Simulation summary

Calculations on MgHgZn3S5 in R3m, No. 160 with DFT-LDA (remark: doubtful: it includes the strain energy of another functional's geometry) yield a formation energy per atom of -0.88 eV atom⁻¹. With DFT-LDA, we obtain for a (11-20) slab of Ge2SiC in R3m, No. 160 (3.5 Å thick) a theoretical smallest valence-to-conduction band gap at the same k-point of 0.930 eV. Calculations on the (10-10) surface of InGa5P3As3 in P31m (6.0 Å film) with HSE06@PBE yield a theoretical band-gap energy of 1.61 eV. In experiments on PbSe (Fm-3m), a = 6.14 Å (cubic) and the density is 8.15 g/cm³ (300 K). Calculations on B1 lead monoselenide with DFT (PBE) yield a lattice constant a of 6.222 Å, a crystal density of 7.893 g/cc, a ⟨d_NN⟩ of 3.111 Å and a mean interatomic distance between selenium and its 6 nearest neighbouring atoms of 3.111 Å. With r²SCAN+D3(BJ), we obtain for WPtTe4 in P21/m, No. 11 a crystal density of 9.268 g/cc, a ⟨d_NN⟩ of 2.694 Å, a lattice constant a of 6.580 Å, a lattice constant b of 3.793 Å, a unit-cell edge length c of 12.93 Å and a conventional-cell β of 98.98 degrees. With DFT (PBEsol), we obtain for ordered Cd0.75Hg0.25S in P-43m, No. 215 a Debye temperature derived from elastic moduli of 201.0 K. With HSE06@PBE, we obtain for a (11-20) slab of MgCdSTe in P3m1, No. 156 (8.6 Å thick) an IP of 6.34 eV. With DFT (PBE), we obtain for the neutral point defect V_Sn (next to 6 Au) in AuCuSn2 in P-6m2, No. 187 (relative to the pure elements, supercell of 32 atoms) (remark: doubtful: it includes the strain energy of another functional's geometry) a defect formation enthalpy ΔH_f of 1.20 eV. Calculations on a (11-20) slab of ordered In0.5Al0.5Sb in P3m1, No. 156 (8.9 Å thick) with rSCAN yield an IP of 5.18 eV. Calculations on a (100) slab of Ni3Fe in I4/mmm, No. 139 (7.1 Å thick) with DFT (PBE) yield a ⟨d_NN⟩ of 2.447 Å, a film thickness t from the outermost nuclear positions of 5.222 Å and a shortest nearest-neighbor distance of 2.438 Å. With rev-vdW-DF2, we obtain for the (11-20) surface of Au2AgSn in P-6m2 (6.3 Å film) a workfunction of 4.70 eV. Calculations on ordered FeTe0.75S1.25 in R3, No. 146 with DFT (PBE) yield a crystal density of 6.658 g/cc, a ⟨d_NN⟩ of 2.355 Å, a lattice constant a of 8.081 Å, a unit-cell edge length c of 10.14 Å, a mean interatomic distance between tellurium and its 4 nearest neighbouring atoms of 2.492 Å and a mean interatomic distance between sulfur and its 4 nearest neighbouring atoms of 2.373 Å.